First-principles data

Crystal; Symmetry; Theory; Result
Ti8C5; R-3m; isotropic Eliashberg theory in r2SCAN; T_c (iso. Eliashberg, r2SCAN, incl. any SOC correction) 0.0 K
Sc2NaS3; P6_3/mmc; DFT-r2SCAN; V/N 19 Å³ per atom
3R-InCuO2; -; DFT-HSE06; "calculated smallest direct gap 2.64 eV; calculated band-gap energy (incl. SOC) 1.68 eV"
ZrSc3N4; Cmmm; DFT-r2SCAN; "shear modulus μ 175 GPa; Young modulus 417 GPa"
Hf3AlN2; P6_3/mmc; DFT-r2SCAN; "shear modulus μ 140 GPa; Young modulus 338 GPa"
Zr4SiC2; Cmcm; DFT-r2SCAN; "r2SCAN pairing gap variation over the Fermi surface, with spin-orbit correction if any 48 %; clean-limit London penetration depth (r2SCAN, with any spin-orbit correction) 75 nm; ξ_clean (r²SCAN, incl. spin-orbit coupling correction, if any) 396 nm; λ⟨ω²⟩ (r2SCAN, with any SOC correction) 562 meV²; logarithmically averaged phonon energy ħω_log 26.9 meV"
Ga2SrAs2; P2/m; an optimally tuned hybrid (PBE-based, with a spin-orbit correction); calculated difference between the minimum direct gap and the fundamental gap with the optimally tuned hybrid functional 0.00 eV
Sc2SiS; R-3m; r2SCAN+rVV10; V/N 19 Å³ per atom
Li3CsTe2; C2/m; TASK; calculated difference between the minimum direct gap and the fundamental gap with the TASK functional 0.21 eV
Sr2N; R-3m; vdW-DF-cx; calculated band gap 0.0 eV
Cu2CdGeSe3S; Cm; DFT-r2SCAN; formation enthalpy -0.4 eV/atom
AgGa3As2Te2; P-4m2; r2SCAN+rVV10; "shear modulus μ 26 GPa; Young modulus 68 GPa"
austinite (CaZnAsO5H); -; DFT-r2SCAN; bulk modulus K 96 GPa
InNi4Sb; P-6m2; r2SCAN+rVV10; "principal plasma energy ratio ħω_p,mid/ħω_p,max 1; planar-surface α_s 45 %; luminous transmittance in daylight (200 nm film) 0.00 %; −ε′/ε″ (555 nm) 0.00; reflectance (555 nm) 47 %; 555 nm reflectivity contrast between light polarizations 3 points"
AuNa2As; Cmcm; DFT-r2SCAN; V/N 22 Å³ per atom
Li2GeTe3; Cmc2_1; DFT-HSE06; calculated band gap 1.5 eV
WHfLi2O6; R3; DFT-r2SCAN; "lattice thermal conductivity along the a axis at 300 K from the Boltzmann transport equation with r2SCAN 4.53 W/(m K); κ_L along b at 300 K (r2SCAN, phonon BTE) 4.53 W/(m K); lattice thermal conductivity κ_L in the c direction at 300 K from the phonon BTE with the r2SCAN functional 5.80 W/(m K); phonon MFP at 50% of cumulative κ_L at 300 K from the Boltzmann transport equation with r2SCAN 18.6 nm; isotopically pure average lattice thermal conductivity at 300 K (r2SCAN, BTE) 4.98 W/(m K); four-phonon contribution to the total scattering rate of heat-carrying phonons at 300 K (BTE, r2SCAN) 7.6 %"
HgSiN2 (100) surface; Pna2_1; DFT-r2SCAN; surface energy 1.3 J m⁻²
Ge3AsP2; C2/m; r2SCAN+rVV10; net magnetization 0.0 μ_B/atom
Cu2TeSe3; Cc; derived from AMSET without the carriers' screening of phonons (r2SCAN's bands fitted to HSE06's, with spin-orbit coupling), and from the phonons' Boltzmann equation (r2SCAN); peak p-type ZT at 600 K with the lattice thermal conductivity scaled from 300 K 1.493
Bi2Nd3Se (10-12) surface; P-3m1; r2SCAN+rVV10; E_vac − E_F 3.3 eV
Y2W2O7; R3m; DFT-r2SCAN; bulk modulus K 181 GPa
AgMgGaSe3; I-42d; r2SCAN+rVV10; formation enthalpy -0.8 eV/atom
MnLuSi (001) surface; Pnma; DFT-r2SCAN; surface energy 1.8 J m⁻²